Calculated properties

Within HSE06 hybrid DFT, the (101) surface of Hf4CuGa (P4/mcc) (8.1 Å film) is found to have a density of states within about 0.2 eV of the Fermi energy of 0.647 states/eV per atom.

the (10$\bar{1}$0) CaMgCu surface (P$\bar{6}$2m, #189) (19.5 Å film) was studied in vdW-DF3-opt1 (remark: doubtful), where its density of states within about 0.2 eV of the Fermi energy equals 0.590 states/eV per atom.

An ultrathin sheet of Zr$_2$VS$_4$Te$_2$ (Cm, #8) (2 layers) was studied in GAM, where its density of states within about 0.2 eV of the Fermi energy equals 0.564 states/eV per atom, its degree of spin polarisation around E$_F$ equals 78.50 % and its highest spin moment of any atom equals 1.700 μ_B.

the (111) Mn surface (Pm$\bar{3}$n, #223) (4.1 Å film) was studied in r2SCAN meta-GGA, where its density of states within about 0.2 eV of the Fermi energy equals 0.623 states/eV per atom, its degree of spin polarisation around E$_F$ equals -46.87 % and its highest spin moment of any atom equals 4.236 μ_B.

Within HSE06 hybrid DFT, BaPdGe$_3$ (I4mm, #107) is found to have a density of states within about 0.2 eV of the Fermi energy of 0.325 states/eV per atom.

The (110) surface of RuIr2NiAl4 (P4mm) (4.2 Å film) was studied in SOGGA, where its density of states within about 0.2 eV of the Fermi energy equals 0.870 states/eV per atom.

the (010) V$_3$WRu$_2$ surface (Cmmm, #65) (12.7 Å film) was studied in r2SCAN meta-GGA, where its density of states within about 0.2 eV of the Fermi energy equals 0.734 states/eV per atom.

the (001) ScPtGe surface (Pnma, #62) (7.4 Å film) was studied in HSE06 hybrid DFT, where its density of states within about 0.2 eV of the Fermi energy equals 0.361 states/eV per atom.

Within r2SCAN+rVV10, the (001) Zr$_4$Al surface (I4/m, #87) (8.5 Å film) is found to have a density of states within about 0.2 eV of the Fermi energy of 1.161 states/eV per atom.

the (11$\bar{2}$0) PdAg surface (P$\bar{6}$m2, #187) (8.4 Å film) was studied in DFT (PBEsol) (remark: doubtful), where its density of states within about 0.2 eV of the Fermi energy equals 0.760 states/eV per atom.

the (110) L21 YCu$_2$In surface (6.9 Å film) was studied in DFT (PBEsol), where its density of states within about 0.2 eV of the Fermi energy equals 0.593 states/eV per atom.

Within DFT-LDA, the (110) ordered Mg$_{0.5}$Zn$_{0.5}$Zr$_2$ surface (P4/mmm, #123) (4.4 Å film) is found to have a density of states within about 0.2 eV of the Fermi energy of 1.302 states/eV per atom.

Within DFT (PBEsol), the (10-11) surface of Ba2Ca7 (P-31m) (10.1 Å film) is found to have a density of states within about 0.2 eV of the Fermi energy of 1.552 states/eV per atom.

Within r2SCAN+D3(BJ)-ATM+SOC, the (11$\bar{2}$0) V$_4$GeSiN$_2$ surface (P$\bar{6}$m2, #187) (5.9 Å film) is found to have a density of states within about 0.2 eV of the Fermi energy of 0.887 states/eV per atom.

Within EV93, the (11$\bar{2}$0) Sc$_2$In$_2$S surface (R$\bar{3}$m, #166) (8.7 Å film) is found to have a density of states within about 0.2 eV of the Fermi energy of 0.731 states/eV per atom.

Ir$_2$Si (Fm$\bar{3}$m, #225) was studied in HSEsol, where its density of states within about 0.2 eV of the Fermi energy equals 0.606 states/eV per atom and its average Fermi velocity equals 8.130 10⁵ m/s.

Within r2SCAN meta-GGA, the (010) TiAs2-type HfSb$_2$ surface (3.7 Å film) is found to have a density of states within about 0.2 eV of the Fermi energy of 0.672 states/eV per atom.

Within r2SCAN+rVV10, Sr2NiCu (R3m) is found to have a density of states within about 0.2 eV of the Fermi energy of 0.738 states/eV per atom and an average Fermi velocity of 4.032 10⁵ m/s.

The (100) surface of Pd7Ni5 (C2/m) (5.4 Å film) was studied in DFT (PBEsol), where its density of states within about 0.2 eV of the Fermi energy equals 1.532 states/eV per atom, its degree of spin polarisation around E$_F$ equals -64.45 % and its highest spin moment of any atom equals 0.879 μ_B.

The (10-10) surface of CaY2Cu6 (P6/mmm) (12.5 Å film) was studied in HSE06 hybrid DFT (remark: doubtful), where its density of states within about 0.2 eV of the Fermi energy equals 0.476 states/eV per atom.

The (100) surface of LaZnRhGe2 (I-4m2) (4.2 Å film) was studied in DFT (PBEsol) (remark: doubtful), where its density of states within about 0.2 eV of the Fermi energy equals 0.684 states/eV per atom.

U$_2$N$_3$ (P$\bar{3}$m1, #164) was studied in DFT (PBEsol), where its density of states within about 0.2 eV of the Fermi energy equals 1.004 states/eV per atom, its degree of spin polarisation around E$_F$ equals 72.71 % and its highest spin moment of any atom equals 1.107 μ_B.

the (001) MgSc$_6$Ir$_5$ surface (Immm, #71) (20.6 Å film) was studied in r2SCAN+SOC, where its density of states within about 0.2 eV of the Fermi energy equals 0.497 states/eV per atom.

Within r2SCAN meta-GGA, the (0001) surface of La2Pt6Zn (P-3m1) (6.1 Å film) is found to have a density of states within about 0.2 eV of the Fermi energy of 0.288 states/eV per atom.

Within r2SCAN meta-GGA, V4ZnAlC2 (P-6m2) is found to have a density of states within about 0.2 eV of the Fermi energy of 0.599 states/eV per atom.

ScPdCuSn (F-43m) was studied in vdW-DF-cx, where its density of states within about 0.2 eV of the Fermi energy equals 0.372 states/eV per atom and its average Fermi velocity equals 5.394 10⁵ m/s.

Ba$_3$CaMg (Cmcm, #63) was studied in r2SCAN+SOC, where its density of states within about 0.2 eV of the Fermi energy equals 1.438 states/eV per atom.

An ultrathin sheet of Co$_2$Te$_2$ClBr (Pmm2, #25) (2 layers) was studied in DFT-LDA, where its density of states within about 0.2 eV of the Fermi energy equals 0.594 states/eV per atom and its highest spin moment of any atom equals 0.000 μ_B.

Hf$_2$NbC$_3$ (P$\bar{3}$m1, #164) was studied in DFT-LDA, where its density of states within about 0.2 eV of the Fermi energy equals 0.271 states/eV per atom.

the (100) LaCoBN surface (P4/nmm, #129) (9.2 Å film) was studied in HSE06 hybrid DFT, where its density of states within about 0.2 eV of the Fermi energy equals 0.217 states/eV per atom.

A slab model of the (010) surface of MoCr (about 11 Å thick ({110} on the underlying cubic axes)) was studied in LDA (VWN), where its density of states within about 0.2 eV of the Fermi energy equals 0.968 states/eV per atom.

Within BLYP, LaTeSe2O (P4/nmm) is found to have a density of states within about 0.2 eV of the Fermi energy of 0.157 states/eV per atom.